First-principles data

Y2Al (P6_3/mmc); DFT (r2SCAN); reflection dip wavelength λ_dip 490 nm; reflectance at the dip 41 %
Th4GeTe4 (C2/m); r2SCAN+rVV10; reflection dip wavelength λ_dip 700 nm; reflectance at the dip 19 %
Zr2MoRu (P4/mmm); DFT (r2SCAN); reflection dip wavelength λ_dip 460 nm; reflectance at the dip 47 %
TiMnFeSn (F-43m); DFT (r2SCAN); reflection dip wavelength λ_dip 390 nm; reflectance at the dip 42 %
Ce2NiO2Se2 (P-4m2); DFT (r2SCAN); reflection dip wavelength λ_dip 520 nm; reflectance at the dip 18 %
MgTi4SnC2 (P-6m2); DFT (r2SCAN); reflection dip wavelength λ_dip 460 nm; reflectance at the dip 39 %
FeAuAl2 (P4/mmm); DFT (r2SCAN); reflection dip wavelength λ_dip 510 nm; reflectance at the dip 48 %
YTiSi3 (P6_3/mmc); DFT (r2SCAN); reflection dip wavelength λ_dip 500 nm; reflectance at the dip 47 %
TcAuAl2 (P4/mmm); DFT (r2SCAN); reflection dip wavelength λ_dip 460 nm; reflectance at the dip 32 %
HfRhGa2 (Cmcm); DFT (r2SCAN); reflection dip wavelength λ_dip 510 nm; reflectance at the dip 44 %
Ti2RhPtCu2Al2 (P-4m2); DFT (r2SCAN); reflection dip wavelength λ_dip 430 nm; reflectance at the dip 38 %
MgMn4S8 (F-43m); DFT (r2SCAN); reflection dip wavelength λ_dip 610 nm; reflectance at the dip 30 %
CaNiPdAs2 (I-4m2); DFT (r2SCAN); reflection dip wavelength λ_dip 550 nm; reflectance at the dip 43 %
Y2Th (R-3m); DFT (r2SCAN); reflection dip wavelength λ_dip 700 nm; reflectance at the dip 60 %
Ba5In5Si (P-6m2); DFT (r2SCAN); reflection dip wavelength λ_dip 480 nm; reflectance at the dip 49 %
CaY3Fe (Pm-3m); DFT (r2SCAN); reflection dip wavelength λ_dip 480 nm; reflectance at the dip 50 %
BaPdAs (P-6m2); r2SCAN+rVV10; reflection dip wavelength λ_dip 730 nm; reflectance at the dip 28 %
PdZn3 (Pmmn); DFT (r2SCAN); reflection dip wavelength λ_dip 440 nm; reflectance at the dip 40 %
BaPd2Sb (Pmmn); r2SCAN+rVV10; reflection dip wavelength λ_dip 400 nm; reflectance at the dip 28 %
Sr2Ni6B (Fm-3m); DFT (r2SCAN); reflection dip wavelength λ_dip 700 nm; reflectance at the dip 36 %
Sr2NiSi3 (Pmm2); DFT (r2SCAN); reflection dip wavelength λ_dip 580 nm; reflectance at the dip 35 %
TmCu4Al8 (I4/mmm); DFT (r2SCAN); reflection dip wavelength λ_dip 650 nm; reflectance at the dip 64 %
MoSb (P4/nmm); r2SCAN+rVV10; reflection dip wavelength λ_dip 520 nm; reflectance at the dip 53 %
La2Pd6Al (R-3m); DFT (r2SCAN); reflection dip wavelength λ_dip 700 nm; reflectance at the dip 45 %
Ca4AgAl3 (Pmm2); DFT (r2SCAN); reflection dip wavelength λ_dip 530 nm; reflectance at the dip 59 %
Li2ScHfPd2In2 (P-4m2); DFT (r2SCAN); reflection dip wavelength λ_dip 510 nm; reflectance at the dip 42 %
HfSn2 (Cmcm); DFT (r2SCAN); reflection dip wavelength λ_dip 600 nm; reflectance at the dip 54 %
Ca3AgGa2 (P4/mmm); DFT (r2SCAN); reflection dip wavelength λ_dip 410 nm; reflectance at the dip 47 %
Sc4Fe7Ge6 (Im-3m); DFT (r2SCAN); reflection dip wavelength λ_dip 420 nm; reflectance at the dip 42 %
Pa2O2Se (P-3m1); DFT (r2SCAN); reflection dip wavelength λ_dip 510 nm; reflectance at the dip 35 %
La6CoRhIr2 (R3); DFT (r2SCAN); reflection dip wavelength λ_dip 430 nm; reflectance at the dip 47 %
Mg2CuAg (P4/mmm); DFT (r2SCAN); reflection dip wavelength λ_dip 690 nm; reflectance at the dip 70 %